V-doped Ge (Fd-3m, 6.8×10²⁰ cm⁻³, 1.56 at.% substitutional V) (periodic array of neutral dopants, at the undoped r2SCAN lattice, no spin-orbit coupling, conduction band edge taken at L) was studied in HSE06 on r²SCAN geometries (remark: not checked against measurements; unreliable, as the coarse k-mesh may polarize the carriers falsely), where its minority-spin VBM minus majority-spin VBM equals 0.195 eV and its conduction-band-edge spin splitting ΔEc (minority − majority) equals 0.011 eV.